According to MACE-MPA-0 (machine-learned potential), V2Pt3 in Immm (+3% biaxial strain in the (100) plane) has an energy relative to the unstrained cell of 35.44 meV/atom and a mean in-plane stress, positive in tension of 12.43 GPa. At the PET-OMat-S+D3(BJ) (machine-learned potential) level, orthorhombic MoW3S8 in Imm2 (under uniaxial strain of -1.5% in the [100] direction) shows an energy relative to the unstrained cell of 2.747 meV/atom and a uniaxial stress, positive in tension of -3.391 GPa.